Computed values

the reaction MoHO2I* → MoO2I* + H* on Mo(110) was studied in harmonic transition-state theory on optB88-vdW//rev-vdW-DF2 (remark: the same calculation in rev-vdW-DF2 missed its lab check on barriers), where its log10 of the forward rate constant in s⁻¹ (200 °C) equals 9.3, its log10 of the forward rate constant in s⁻¹ (300 °C) equals 10.0 and its log10 of the forward rate constant in s⁻¹ (400 °C) equals 10.5.
cyclo[C(C(CH)(CH2))CCHC(CH3)CHCH]* + O* → cyclo[C(C(CH)(CH2))CCHC(CH2)CHCH]* + OH* on Ru(10-15) was studied in harmonic transition-state theory on rev-vdW-DF2 (remark: this method missed its lab check on barriers), where its log10 of the forward rate constant in s⁻¹ (200 °C, per site at unit coverages) equals -3.2, its log10 of the forward rate constant in s⁻¹ (300 °C, per site at unit coverages) equals -0.3, its log10 of the forward rate constant in s⁻¹ (400 °C, per site at unit coverages) equals 1.7 and its log10 of the backward rate constant in s⁻¹ (300 °C, per site at unit coverages) equals -0.8.
the step HI* + O* → OH* + I* on the (111) facet of Rh was studied in harmonic transition-state theory on RPBE//rev-vdW-DF2 (remark: a lower minimum lies just before the saddle), where its log10 of the forward rate constant in s⁻¹ (200 °C, per site at unit coverages) equals 11.1, its log10 of the forward rate constant in s⁻¹ (300 °C, per site at unit coverages) equals 11.3 and its log10 of the forward rate constant in s⁻¹ (400 °C, per site at unit coverages) equals 11.4.